Within HSE06-D3(BJ)//r²SCAN+rVV10, the reaction [C6H6N]* + GaCl3 → Cl* + [C6H6N]GaCl2 at a full inhibitor layer of aniline (bound by aniline + OH* → C6H6N* + H2O; 4.2 per nm²) on a-HfO2 with a surface OH coverage of 6.7 per nm² (surface cell area 1.19 nm²) (remark: not checked against measurements; from a constrained structure, not a true saddle; one patch of a glass that a learned potential made; the top may be a constrained point on the way into the layer) is found to have a transition-state energy referenced to the reactants at infinite separation of -0.15 eV.
Within r²SCAN+rVV10, the reaction HfCp(NMe2)3 → Hf(C5H5)(NMe2)2* + NMe2* (HfCp(NMe2)3 = (cyclopentadienyl)tris(dimethylamido)hafnium) on Ru(0001) with 1 ML of H in fcc hollow sites (surface cell area 1.01 nm²) (remark: this method missed its lab check on barriers; an approximate top, which may be no true saddle; crowded by its periodic images) is found to have a transition-state energy referenced to the reactants at infinite separation of 0.44 eV.
The reaction SiCl4 → SiCl3* + Cl* (opening one of the surface's Si-Ge bonds) on chlorine-passivated Si0.5Ge0.5(100)-(2×1) surface with a single Cl on every dimer atom (surface cell area 1.22 nm²) was studied in r²SCAN+rVV10 (remark: this method missed its lab check on barriers; one random arrangement of the alloy), where its activation energy Ea referenced to the adsorbed state equals 3.14 eV and its transition-state energy referenced to the reactants at infinite separation equals 2.86 eV.
H2 adsorbed on a full inhibitor layer of butyltrihydroxysilane (bound by Si(nBu)(OH)3 + H* → SiC4H11O2* + H2O; 2.8 per nm²) on amorphous SiO2 with 4.1 OH per nm² (1.45 nm² cell) was studied in HSE06-D3(BJ)//r²SCAN+rVV10 (remark: r2SCAN+rVV10 missed its lab check on layers' densities and losses; one patch of a glass that a learned potential made; the slab has a lower form), where its non-dissociative adsorption energy (negative if bound) equals -0.10 eV.
Within transition-state theory on optB88-vdW//r²SCAN+rVV10, tricarbonyl(1,3-cyclohexadiene)ruthenium adsorbed on a full inhibitor layer of ethanol (bound by EtOH → C2H5O* + ½ H2; 6.7 per nm²) on clean TiN(100) surface (cell footprint 1.78 nm², gas pressure set to 10 Pa) (remark: not checked against measurements; its electronic state is in doubt; with estimated vibrations) is found to have a common logarithm of the fraction of sites occupied by the intact molecule at equilibrium at 250 °C, disregarding reactions of -9.2.
Within transition-state theory on rev-vdW-DF2//r²SCAN+rVV10, the reaction Ru(PhEt)(Et-chd) → Ru(PhEt)* + Et-chd* (Ru(PhEt)(Et-chd) = (1-ethyl-1,4-cyclohexadiene)(ethylbenzene)ruthenium) at a full inhibitor layer of acetic acid (bound by AcOH → C2H3O2* + ½ H2; 6.7 per nm²), less one molecule per cell, on bare Cu(111) (1.48 nm² cell, gas at 10 Pa) (remark: not checked against measurements; a surface atom is drawn up, over an unknown barrier; from a constrained structure, not a true saddle; the final products' energy is unknown; the inhibitors move aside, over an unknown barrier; with estimated vibrations) is found to have a log10 of the site-normalized net reaction rate in s⁻¹ at 150 °C, with competing channels neglected of -30.4, a log10 of the site-normalized net reaction rate in s⁻¹ at 250 °C, with competing channels neglected of -24.5 and a log10 of the site-normalized net reaction rate in s⁻¹ at 350 °C, with competing channels neglected of -20.4.
HfCl4 adsorbed on a full inhibitor layer of butanethiol (bound by BuSH → C4H9S* + ½ H2; 6.5 per nm²) on clean NiAl(110) surface (surface cell area 0.92 nm²) was studied in transition-state theory on optB88-vdW//r²SCAN+rVV10 (remark: not checked against measurements; with estimated vibrations), where its log10(k_des/s⁻¹) for molecular desorption at 150 °C equals 12.4.
Within ωB97M-V//r²SCAN+rVV10, the reaction Ru(C5H5)(CO)2* + H2 → RuH(CO)2* + CpH on amorphous WO3 with 4.1 OH per nm² (a model of tungsten's native oxide), carrying the product of O-H* + RuCpEt(CO)2 → O-Ru(C5H5)(CO)2* + C2H6 (surface cell area 1.46 nm²) (remark: not checked against measurements; one patch of a glass that a learned potential made; other bonds change too; the precursor's own reaction is doubtful) is found to have a reaction energy with the products still adsorbed, referenced to the separated reactants of 0.87 eV and a product desorption energy of 0.34 eV.